r²SCAN molecular dynamics run on surface obtained by adding 10.2 Cl atoms per nm² to pristine Si(100) with tilted dimers in p(2×2) order, one impact of a neutral 25 eV Kr atom, incident along the normal, on a line that passes 1.55 Å from Cl 0.7 Å below the top and 1.81 Å from Cl 1.9 Å below the top, slab at 0 K, depths below the host's highest atom, negative above it (remark: one trajectory, not a mean) finished: distance from the projectile to its nearest atom (at 1.3 fs) = 3.83 Å, distance from the projectile to its nearest atom (at 9.8 fs) = 3.25 Å, distance from the projectile to its nearest atom (at 18.4 fs) = 2.70 Å, distance from the projectile to its nearest atom (at 27.2 fs) = 2.27 Å, distance from the projectile to its nearest atom (at 34.7 fs) = 2.12 Å, distance from the projectile to its nearest atom (at 36.7 fs) = 2.13 Å
r²SCAN molecular dynamics run on bare Cu(111) surface, one impact of a neutral 50 eV Ar atom, incident at 75° from the normal, on a line that passes 1.76 Å from Cu at the top and 1.16 Å from Cu at the top, slab at 0 K, depths below the host's highest atom, negative above it (remark: one trajectory, not a mean) finished: distance from the projectile to its nearest atom (at 145.6 fs) = 4.38 Å
r²SCAN molecular dynamics run on β-phase Si3N4(0001), clean and reconstructed, one impact of a neutral 25 eV Ne atom, incident along the normal, aimed at a point 0.1 Å from the highest Si atom, on a line that passes 0.10 Å from Si 0.6 Å below the top and 1.66 Å from N at the top, slab at 0 K, depths below the host's highest atom, negative above it (remark: one trajectory, not a mean) finished: distance from the projectile to its nearest atom (at 0.8 fs) = 3.15 Å, distance from the projectile to its nearest atom (at 5 fs) = 2.62 Å, distance from the projectile to its nearest atom (at 9.3 fs) = 1.99 Å, distance from the projectile to its nearest atom (at 13.5 fs) = 1.39 Å, distance from the projectile to its nearest atom (at 17.2 fs) = 1.13 Å, distance from the projectile to its nearest atom (at 25.2 fs) = 1.92 Å
r²SCAN molecular dynamics run on (-111)-oriented hydroxylated monoclinic HfO2 with 2.3 terminal and 2.3 bridging OH per nm², after 4.6 per nm² of its OH were swapped for Cl, one impact of a neutral 25 eV Ar atom, incident along the normal, on a line that passes 0.71 Å from Cl 1.5 Å above the top and 0.86 Å from Hf 0.8 Å below the top, slab at 0 K, depths below the host's highest atom, negative above it (remark: one trajectory, not a mean) finished: distance from the projectile to its nearest atom (at 38.7 fs) = 2.60 Å, distance from the projectile to its nearest atom (at 50.7 fs) = 2.45 Å, distance from the projectile to its nearest atom (at 78.4 fs) = 2.51 Å, distance from the projectile to its nearest atom (at 107.6 fs) = 2.37 Å, distance from the projectile to its nearest atom (at 151.7 fs) = 3.18 Å, distance from the projectile to its nearest atom (at 179.3 fs) = 3.47 Å
r²SCAN molecular dynamics run on bare W(100) surface, one impact of a neutral 15 eV He atom, incident along the normal, on a line that passes 1.86 Å from W at the top and 1.91 Å from W at the top, slab at 0 K, depths below the host's highest atom, negative above it (remark: one trajectory, not a mean) finished: distance from the projectile to its nearest atom (at 253.9 fs) = 1.67 Å
r²SCAN molecular dynamics run on reconstructed a-Al2O3 surface with F, one impact of a neutral 5 eV H atom, incident along the normal, on a line that passes 1.32 Å from F 0.7 Å above the top and 1.45 Å from Al 0.5 Å below the top, slab at 0 K, depths below the host's highest atom, negative above it (remark: one trajectory, not a mean; a learned potential made the glass) finished: distance from the projectile to its nearest atom (at 0.3 fs) = 2.85 Å, distance from the projectile to its nearest atom (at 2.3 fs) = 2.31 Å, distance from the projectile to its nearest atom (at 4.4 fs) = 1.83 Å, distance from the projectile to its nearest atom (at 6.4 fs) = 1.50 Å, distance from the projectile to its nearest atom (at 8.6 fs) = 1.43 Å, distance from the projectile to its nearest atom (at 10.8 fs) = 1.50 Å
r²SCAN molecular dynamics run on single-layer MoS2, one impact of a neutral 25 eV F atom, incident along the normal, aimed at a point 0.1 Å from the highest Mo atom, on a line that passes 1.77 Å from S at the top and 1.80 Å from S at the top, slab at 0 K, depths below the host's highest atom, negative above it (remark: one trajectory, not a mean) finished: distance from the projectile to its nearest atom (at 25.1 fs) = 1.42 Å, distance from the projectile to its nearest atom (at 32.8 fs) = 2.08 Å, distance from the projectile to its nearest atom (at 39.5 fs) = 2.35 Å, distance from the projectile to its nearest atom (at 46.4 fs) = 2.65 Å, distance from the projectile to its nearest atom (at 60.6 fs) = 3.22 Å, distance from the projectile to its nearest atom (at 68 fs) = 3.53 Å
r²SCAN molecular dynamics run on freestanding 1L h-BN, one impact of a neutral 25 eV Ne atom, incident along the normal, aimed at a point 0.1 Å from the highest B atom, on a line that passes 0.10 Å from B at the top and 1.38 Å from N at the top, slab at 0 K, depths below the host's highest atom, negative above it (remark: one trajectory, not a mean) finished: distance from the projectile to its nearest atom (at 0.8 fs) = 3.02 Å, distance from the projectile to its nearest atom (at 5 fs) = 2.37 Å, distance from the projectile to its nearest atom (at 9.3 fs) = 1.74 Å, distance from the projectile to its nearest atom (at 14.5 fs) = 1.11 Å, distance from the projectile to its nearest atom (at 16.4 fs) = 1.05 Å, distance from the projectile to its nearest atom (at 34.2 fs) = 2.59 Å
r²SCAN molecular dynamics run on clean (10-10) surface of GaN, one impact of a neutral 15 eV Ar atom, incident along the normal, aimed at a point 0.1 Å from the middle of the widest gap between the top atoms, on a line that passes 1.64 Å from N at the top and 1.73 Å from Ga 0.3 Å below the top, slab at 0 K, depths below the host's highest atom, negative above it (remark: one trajectory, not a mean) finished: distance from the projectile to its nearest atom (at 1.3 fs) = 3.63 Å, distance from the projectile to its nearest atom (at 8.9 fs) = 3.07 Å, distance from the projectile to its nearest atom (at 16.5 fs) = 2.56 Å, distance from the projectile to its nearest atom (at 24.3 fs) = 2.19 Å, distance from the projectile to its nearest atom (at 34.2 fs) = 1.89 Å, distance from the projectile to its nearest atom (at 40 fs) = 1.80 Å
r²SCAN molecular dynamics run on Mo(110), with half a layer of O in threefold hollows (2×1), one impact of a neutral 25 eV Ar atom, incident along the normal, aimed at a point 0.1 Å from the middle of the widest gap between the top atoms, on a line that passes 1.57 Å from Mo 0.1 Å below the top and 1.60 Å from Mo 0.1 Å below the top, slab at 0 K, depths below the host's highest atom, negative above it (remark: one trajectory, not a mean) finished: distance from the projectile to its nearest atom (at 1.2 fs) = 3.78 Å, distance from the projectile to its nearest atom (at 7.1 fs) = 3.35 Å, distance from the projectile to its nearest atom (at 13 fs) = 2.99 Å, distance from the projectile to its nearest atom (at 19.1 fs) = 2.52 Å, distance from the projectile to its nearest atom (at 25.4 fs) = 2.06 Å, distance from the projectile to its nearest atom (at 31.5 fs) = 1.83 Å
r²SCAN molecular dynamics run on bare TiN(100), one impact of a neutral 35 eV Ar atom, incident along the normal, aimed at a point 0.1 Å from the highest Ti atom, on a line that passes 0.10 Å from Ti 0.2 Å below the top and 0.10 Å from N 2.2 Å below the top, slab at 0 K, depths below the host's highest atom, negative above it (remark: one trajectory, not a mean) finished: distance from the projectile to its nearest atom (at 1 fs) = 4.25 Å, distance from the projectile to its nearest atom (at 6 fs) = 3.60 Å, distance from the projectile to its nearest atom (at 11 fs) = 2.95 Å, distance from the projectile to its nearest atom (at 16 fs) = 2.30 Å, distance from the projectile to its nearest atom (at 21.2 fs) = 1.67 Å, distance from the projectile to its nearest atom (at 25.1 fs) = 1.43 Å
r²SCAN molecular dynamics run on α-cristobalite SiO2(101) with 4.9 single silanols per nm², after adding 2.5 HF per nm², one impact of a neutral 50 eV Ar atom, incident along the normal, on a line that passes 1.30 Å from O 1.1 Å below the top and 0.26 Å from Si 2.1 Å below the top, slab at 0 K, depths below the host's highest atom, negative above it (remark: one trajectory, not a mean) finished: distance from the projectile to its nearest atom (at 0.8 fs) = 3.35 Å, distance from the projectile to its nearest atom (at 5 fs) = 2.93 Å, distance from the projectile to its nearest atom (at 9.2 fs) = 2.61 Å, distance from the projectile to its nearest atom (at 13.4 fs) = 2.45 Å, distance from the projectile to its nearest atom (at 17.6 fs) = 2.37 Å, distance from the projectile to its nearest atom (at 21.8 fs) = 1.89 Å